Computed values

formula, symmetry, system, method, remark, result
Na₂HgF₄ (010), C2/m, thickness t = 6.8 Å, HSE06 hybrid DFT, -, VBM depth below vacuum 7.89 eV
CuPbAsO₄, P1̄, -, GW (G0W0 from r2SCAN), -, calculated largest gap near EF 3.291 eV; calculated HOMO-LUMO gap 3.291 eV
Ta2VFe, P4/mmm, "Co substituting for Fe, 1 in 8", r2SCAN+rVV10, doubtful, density of states N(E) averaged over approximately EF ± 0.4 eV 0.756 states/eV per atom; spin polarization near the Fermi level -17.41 %; net spin magnetic moment per cell 0.286 μ_B; maximum site-projected spin moment 1.395 μ_B
NiAgCu₃, R3m, -, PET-OMat-S (machine-learned potential), -, G_VRH 47.76 GPa; Young's modulus (Voigt–Reuss–Hill average) 128.5 GPa; C11 222.3 GPa; C12 106.9 GPa; C13 88.80 GPa; C33 229.7 GPa
TlFeBr₃ (010), Pnma, thickness t = 5.7 Å, r2SCAN meta-GGA, -, EA 4.53 eV
SrGe₂P₂, R3̄m, "free-standing 2D crystal, 1L", BEEF-vdW, -, EA 3.81 eV
Li2AgAsS4, I-42m, "(100) surface, 8.3 Å film", DFT (PBEsol), -, surface energy γ 0.53 J/m2
Ta₅TiC₅Si, Cm, "neutral interstitial H, 36-atom supercell, referenced to the pure elements", vdW-DF2, doubtful: it includes the strain energy of another functional's geometry, E_f 0.71 eV
GeSSe, P2₁/c, -, PET-OMat-S+D3(BJ) (machine-learned potential), -, V/N 25.1 Å³/atom
Co₄Ni₃ (100), Immm, thickness t = 3.6 Å, r2SCAN+rVV10, -, density of states N(E) averaged over approximately EF ± 0.2 eV 0.795 states/eV per atom; spin polarization near the Fermi level -67.51 %; maximum site-projected spin moment 2.142 μ_B
La₆Ag₂Zn (101̄0), P3̄m1, thickness t = 14.1 Å, DFT (PBEsol), -, surface energy γ 0.86 J/m2
YLuN2, P-3m1, -, PET-OMAD-S (machine-learned potential), -, bulk modulus 184 GPa
In₅Ge, -, "film with its surfaces parallel to the (010) planes, thickness ≈ 8 Å, Ga substituted for the outermost In", DFT-LDA, doubtful, density of states N(E) averaged over approximately EF ± 0.2 eV 0.423 states/eV per atom
ZnAlSbTe, R3m, "(11-20) surface, 6.5 Å film", TM, -, VBM depth below vacuum 5.14 eV
LiFeHfTiO₆, R3, -, MACE-MPA-0 (machine-learned potential), -, "C44 44.07 GPa; ω_max(Γ) of the simulation cell 692.9 1/cm; E_mix (ref. LiFeTi₂O₆ and LiFeHf₂O₆, both R3) 7.764 meV atom⁻¹; Poisson's ratio (Hill) 0.299; speed of sound (longitudinal, polycrystalline) 5.767 km s⁻¹; shear sound speed (polycrystalline) 3.089 km s⁻¹"
Sn5SiC2, Pm, -, HSE06 hybrid DFT, -, density of states N(E) averaged over approximately EF ± 0.4 eV 0.200 states/eV per atom
Hf4ZrS10, C2/m, "As substituting for S (site 1 of 5), 10% As", optB88-vdW, -, calculated HOMO-LUMO gap 0.000 eV
L12 VRh₃, -, "substitutional Fe on the vanadium site, 12.5% Fe substitution", r2SCAN meta-GGA, -, lattice parameter a 3.775 Å; average distance from the impurity site to the 12 nearest atoms 2.688 Å; relative change in volume per atom 0.083 %
InAlTe3, P21/c, "(010) surface, 4.1 Å film", DFT (PBEsol), -, calculated minimum vertical band gap 1.567 eV
LaNi₃Zn₂, -, "film with its surfaces parallel to the (110) planes, ca. 12 Å thick, in the ordered crystal's own setting", DFT (PBEsol), -, lattice parameter a 4.957 Å; lattice constant b 6.185 Å; mean nearest-neighbour (NN) spacing 2.443 Å; distance between the outermost atomic planes 10.80 Å
ordered ZnS₀.₃₇₅Te₀.₆₂₅, Pm, "neutral vacant Zn site (site 8 of 8), simulation box of 32 atoms", HSE06 hybrid DFT, "doubtful: the moment doesn't fit the electron count, so bands are partly filled on this k-mesh", calculated largest gap near EF 1.245 eV; calculated HOMO-LUMO gap 0.000 eV; net spin magnetic moment per cell 0.503 μ_B; maximum site-projected spin moment 0.220 μ_B
Cd₄Zn₂S₃Te₃, P3m1, "neutral native Cd interstitial, 36-atom supercell, referenced to the pure elements", DFT (PBEsol), -, E_f 1.80 eV
Ta₅Nb₄Pt, -, "film with its surfaces parallel to the (110) planes, film thickness ~9 Å, {110}-oriented with respect to the parent cubic axes, Zr in place of the outermost Nb", HSE06 hybrid DFT, -, density of states N(E) averaged over approximately EF ± 0.2 eV 0.917 states/eV per atom
ZrAu₂Al, Fm3̄m, -, DFT-LDA, doubtful: it includes the strain energy of another functional's geometry, enthalpy of formation -0.59 eV atom⁻¹